First-principles data

DFT-r2SCAN predicts that Cs8Zn11GeS16 (P1) (no spin) has an energy of formation of -1.1 eV/atom.